Simulation summary

crystal & space group & system & functional & remark & result \\
\hline
2H-WS$_{2}$ & No. 194 & hydrogen-nitrogen pair (H$_\text{i}$–N$_\text{S}$), 2H polytype, at the measured lattice, charge 0, atom: N with 1 H at 1.02 Å and 3 W at 2.10 Å, part of the defect & r2SCAN ΔSCF & such values missed their lab check & N 1s BE shift referenced to the nitrogen-on-sulfur defect with charge -1 2.03 eV; initial-state N 1s binding-energy shift with respect to the N_S defect with charge -1 1.49 eV; N 1s XPS shift due to final-state effects (referenced to nitrogen substituting for sulfur in the -1 charge state) 0.54 eV \\
bare Ru(0001) surface & - & reaction CF3C2H4SH → C3H4F3S* + H* (by S-H scission), supercell area of 1.01 nm² & r2SCAN+rVV10 & not checked against measurements & energy of the adsorbed products relative to the separated reactants -3.33 eV \\
non-crystalline InGaZnO$_{4}$ formed by cooling at 270 kelvin per picosecond & - & Ga atom (bonded to 5 O; to 4 O without the defect; 3.35 Å from the defect) at an O vacancy (charge +2; the missing O was bonded to 1 In and 2 Ga; nearest metals Ga at 2.1 Å, In at 2.2 Å, Ga at 2.4 Å, Zn at 3.0 Å and Ga at 3.0 Å) & HSE06 on r2SCAN geometries & such values missed their lab check; a learned potential made the glass; includes a lasting rearrangement of the glass & ⁷¹Ga C_Q 10.4 MHz \\
the reaction Ru(PF3)2* → Ru(PF3)* + PF3* on Al-terminated RuAl(100) & - & - & harmonic transition-state theory on optB88-vdW//rev-vdW-DF2 & the same calculation in rev-vdW-DF2 missed its lab check on barriers; an adsorbate has partly split & 300 °C reverse rate constant per site at unit coverages, log10(k/s⁻¹) -0.8 \\
Mg-Ti co-doped h-BN-like AlN (8.33% Mg, 8.33% Ti of cation sites), constrained to be planar & - & fully relaxed Al$_{40}$Mg$_{4}$Ti$_{4}$N$_{48}$ supercell, one special quasi-random structure & r2SCAN+rVV10 & - & ECN of N 4.7; average bond length of N 1.960 Å \\
zinc-blende BP & - & sulfur dopant on a phosphorus site (S$_\text{P}$), +1 charge state, 1 × 10²⁰ defects per cm³, excluding phonon scattering by free carriers & PBEsol (partly with r2SCAN force constants) + T-matrix and Boltzmann transport & the same calculation in r2SCAN missed its lab check on dopants that give free carriers & lattice thermal conductivity κ$_{L}$ at room temperature in the mass-only approximation for defect scattering 494 W/(m·K); κ$_{L}$ (300 K, defect IFC perturbation only) 477 W/(m·K) \\
reaction NiCp2* + O* → Ni(cyclo[CCHCHCHCH])(Cp)* + OH* on Ni(111) & - & - & harmonic transition-state theory on optB88-vdW//rev-vdW-DF2 & the same calculation in rev-vdW-DF2 missed its lab check on barriers & log10 k$_{fwd}$ (s⁻¹ per site, unit coverages) at 200 °C 1.9; log10 k$_{fwd}$ (s⁻¹ per site, unit coverages) at 300 °C 3.7; log10 k$_{fwd}$ (s⁻¹ per site, unit coverages) at 400 °C 5.1; 300 °C reverse rate constant per site at unit coverages, log10(k/s⁻¹) -9.7 \\
SiHF$_{2}$* -> SiHF* + F* on IrSi(011) with Si termination, in the b < a < c setting & - & - & r2SCAN+rVV10//rev-vdW-DF2 & not checked against measurements & ΔE$_{r}$ (each adsorbed species calculated separately) -0.27 eV \\
otherwise H-covered (0001) surface of 4H-SiC & - & reaction SiH2(g) + CH3* → CH2(SiH3)* (insertion in a surface bond) at a surface Si atom, H adsorbed on a neighbouring Si atom, 0.98 nm² slab cell & transition-state theory on ωB97M-V//r2SCAN+rVV10 & not checked against measurements; a structure isn't fully relaxed & common logarithm of the barrier-crossing frequency per free site, in s⁻¹, from the gas at 1 Torr and 1100 °C -0.5; common logarithm of the barrier-crossing frequency per free site, in s⁻¹, from the gas at 1 Torr and 1350 °C 0.0; common logarithm of the barrier-crossing frequency per free site, in s⁻¹, from the gas at 1 Torr and 1600 °C 0.5 \\
GeO$_{2}$ on (001)-oriented Ge & - & O atom (bonded to 2 Ge at 1.73 to 1.74 Å with an angle of 128°; 4.8 Å into the amorphous GeO2 from the interface) in a stack & PBEsol ΔSCF on HSE06 geometries & atoms' shifts narrowly missed their lab check; one small model of the interface & O 1s core-level shift with respect to the mean binding energy in the a-GeO$_{2}$ interior 0.26 eV; initial-state component of the oxygen 1s chemical shift from the mean peak position inside the amorphous GeO$_{2}$ 0.13 eV; O 1s binding-energy shift due to final-state effects (reference: average line inside the amorphous GeO$_{2}$ film) 0.13 eV \\
Al$_{2}$O$_{3}$ (amorphous, 7.2 surface OH per nm²) & - & surface Al atom (bonded to 5 O, and to N of the adsorbate; 1.9 Å below the adsorbate-free surface's top heavy atom) beside intact adsorbed pyridine, θ = 0.90 nm⁻² & r2SCAN ΔSCF on r2SCAN+rVV10 geometries & one small patch, and a learned potential made the glass; the surface is metastable, as it has a lower form; its calibration, in a metal, may not carry over & Al 2p3/2 binding energy (referenced to the vacuum level of the adsorbate-free surface, calibrated to one measured line) 79.68 eV \\
Rh & Fm-3m & under a constant hydrostatic pressure of 8 GPa, in tension along [111], other stresses relaxed, stress and strain counted from the hydrostatic state & r²SCAN & run without spin, though a magnetic state lies lower at the highest stress; past the first instability in r2SCAN & shortest Rh–Rh bond length at peak stress among bonds present in the unstrained crystal 2.58 Å; maximum Rh-Rh distance at maximum stress among pairs that are neighbors at zero strain 3.05 Å \\
Si-terminated C54 TiSi$_{2}$(111) slab with Pt substituted at one Si site 0.6 Å below the surface & - & a < b < c setting & RPBE on rescaled rev-vdW-DF2 geometries & the same calculation in rev-vdW-DF2 missed its lab check on pure metals; the clean surface is partly reconstructed; metastable, as a structure with a displaced host atom lies lower & E$_{sub}$ (Pt replacing Si, solid Pt and Si as references) 0.04 eV; segregation energy E$_{seg}$ with respect to the same type of site at a depth of 4.4 Å (negative if this site is favoured) -0.18 eV \\
a-SiO$_{2}$ with an OH site density of 4.1 sites/nm² & - & full inhibitor layer of (tert-butyl)(dimethylamino)dimethylsilane (bound by SiMe2(tBu)(NMe2) + H* → SiC6H15* + C2H7N), 1.45 nm² supercell, coverage of 2.1 molecules/nm² & HSE06-D3(BJ)//r2SCAN+rVV10 & r2SCAN+rVV10 missed its lab check on layers' densities and losses; one patch of a glass that a learned potential made; the slab has a lower form & mean ΔE$_{r}$ per molecule -1.07 eV; reaction energy for refilling the vacancy left by the most weakly bound molecule -0.83 eV \\
interstitial O in amorphous In-Zn-O with an In/Zn atomic ratio of 5/1 & - & charge -1, with O bonded to In at 2.25 Å, In at 2.26 Å, In at 2.32 Å, In at 2.33 Å & r²SCAN & a learned potential made the glass; a lower form of another sort isn't counted & net charge on that O (Bader partitioning) -1.06 e \\
gas-phase dissociation Pt(MeCp)Me3 → PtMe3 + MeCp & - & - & PBE0-D3(BJ)//ωB97X-D3(BJ) & not checked against measurements & bond dissociation energy D_0 3.14 eV \\
loss of H⁺ from the neutral complex [Cu(C$_{3}$H$_{3}$O$_{4}$)(H$_{2}$O)$_{2}$] to give [Cu(C$_{3}$H$_{2}$O$_{4}$)(H$_{2}$O)$_{2}$]⁻ in water & - & ligand, in any protonation state: malonate & PBE0-D3(BJ)/SMD//B3LYP-D4 with 12 explicit outer waters & the same calculation in ωB97M-V/SMD missed its lab check; the method's mean absolute error on like measurements is 2.2 log units & acid dissociation constant (pKa) at 25 °C 1.9 \\
bare Si(100), with buckled dimers (p(2×2)) & - & reaction ZrCl4 → ZrCl3* + Cl* (dissociative adsorption), simulation cell of area 1.18 nm² & r2SCAN+rVV10 & the saddle covers only a later part of the step & μ$_{z}$(TS) − μ$_{z}$(initial surface) per cell with z pointing out of the surface -0.06 e Å; Hirshfeld partial charge of the reacting Zr at the TS 0.78 e; Hirshfeld partial charge of the reacting Cl at the TS -0.10 e \\
one Ne atom on free-standing graphene with a six-atom hole (one ring) & - & - & r2SCAN+rVV10 & - & zero-point vibrational energy (ZPVE) correction at the penetration transition state, referenced to the free gas 0.013 eV \\
OH⁻ attack on cluster-modeled low-k organosilicate (Si(OSiH$_{3}$)$_{2}$(OH)-CH$_{3}$) in water with Si-C bond rupture & - & 1 M etchant, 3 more waters treated explicitly, associative channel & ωB97M-V/SMD//B3LYP-D4 & this method missed its lab check; the change with temperature is unreliable & overall free-energy barrier ΔG‡ (80 °C, largest climb from the reactants or any earlier minimum) 140.7 kJ/mol; log10(k$_{Eyring}$/s⁻¹) per bond at 80 °C with 1 mol/L etchant -8.0 \\
the gas-phase ion-pair formation e⁻ + Rh(CO)(NH3) → Rh(NH3)⁻ + CO⁺ + e⁻ & - & - & CCSD(T)//ωB97X-D3(BJ) & not checked against measurements & thermodynamic threshold energy at 0 K 16.38 eV \\
gas-phase dissociative ionization e⁻ + SiCl4(PMe3) → SiCl4⁺ + PMe3 + 2 e⁻ & - & - & PBE0-D3(BJ)//ωB97X-D3(BJ) & not checked against measurements & thermodynamic threshold energy at 0 K 11.53 eV \\
a-HfO$_{2}$ with an OH site density of 6.7 sites/nm² & - & reaction Hacac → acac* + H* (by O-H scission; Hacac = acetylacetone (enol)), supercell area of 1.19 nm² & r2SCAN+rVV10 & one patch of a glass that a learned potential made & length of the new H-O bond in the product 1.01 Å; length of the new O-Hf bond in the product 2.20 Å \\
Cu2O(100) with 5.6 bridging OH per nm² (a model of copper's native oxide) versus methylated amorphous SiO2 (a model of SiOCH), with 2.8 Si-CH3 and 1.4 OH per nm² & - & initial uptake of bis(ethylcyclopentadienyl)ruthenium after the inhibitor acetic acid (100 Pa; a layer with a one-molecule gap in each cell wherever it stays, which leaves SiOCH with none), precursor at 10 Pa & transition-state theory on HSE06-D3(BJ)//r2SCAN+rVV10 (no better than guessing on published processes) & r2SCAN+rVV10 missed its lab check on sticking probabilities; first steps on ideal surfaces, not a film's selectivity; one patch of a glass that a learned potential made; the limits are for a further step that takes 1 s or no time; the slab may have a lower form; this approach missed its lab check on selectivity; uptake on SiOCH may be too high; uptake on oxidised Cu may be too low & lower-bound estimate of the decadic logarithm of the uptake-rate ratio of oxidised Cu to SiOCH at 150 °C -2.2; upper limit of the common logarithm of the ratio of the uptake rate on oxidized copper to that on SiOCH at 150 °C 1.1 \\
NiSi2 & Fm-3m & slip by 1/2[1-10] on (111), between atomic planes 1.55 Å apart, under 3% compressive strain along the plane's normal, counting the work against that constant stress & LDA on r2SCAN geometries & not checked against measurements & unstable stacking fault energy γ$_{usf}$ with in-plane relaxation also allowed 1215 mJ/m² \\
the gas-phase dissociative electron attachment e⁻ + TaCl4(NEt2) → TaCl3(NEt2) + Cl⁻ & - & - & PBE0-D3(BJ)//ωB97X-D3(BJ) & not checked against measurements & thermodynamic threshold energy at 0 K 0.25 eV \\
amorphous InGaO_x (In/Ga = 3/1) & - & O atom (neighbours Ga at 1.82 Å (which has 4 O), In at 2.06 Å (5 O), In at 2.22 Å (6 O)), pristine, quenched model 4 & HSE06 ΔSCF on r2SCAN geometries & not checked against measurements; a learned potential made the glass & core-electron binding energy shift ΔCEBE of O 1s from the O mean in the defect-free film 0.36 eV \\
gas-phase reaction GeH3F → GeH2F + H & - & - & PBE0-D3(BJ) & - & bond dissociation enthalpy, ΔH_298 339.6 kJ/mol; ΔS(298 K, 1 bar) for the reaction 126 J/(mol K) \\
bare W(110) surface & - & reaction MoCl5 → MoCl4* + Cl* at a full inhibitor layer of diethyl sulfide (bound by Et2S → C2H5S* + C2H5*; 2.7 per nm²), supercell area of 1.48 nm² & rev-vdW-DF2//r2SCAN+rVV10 & not checked against measurements; the inhibitors move aside, over an unknown barrier & energy of the adsorbed products relative to the separated reactants -2.84 eV \\
Pd2PbBi & Cmc21 & r2SCAN structure, axes b < a < c & r²SCAN & - & average Fermi velocity 6.32 ×10⁵ m/s \\
NiAl & No. 221 & sulfur at an interstitial site (S$_\text{i}$), preferred site, S chemical potential from S$_{2}$(g) & RPBE on rescaled r2SCAN geometries & not checked against measurements & dissolution energy neglecting zero-point vibrations 3.36 eV; ZPE-corrected solution energy (ZPE from r2SCAN) 3.41 eV \\
gas-phase dissociative ionization e⁻ + GaMe2(CF3) → GaMe(CF3) + CH3⁺ + 2 e⁻ & - & - & CCSD(T)//ωB97X-D3(BJ) & not checked against measurements & thermodynamic threshold energy at 0 K 13.12 eV \\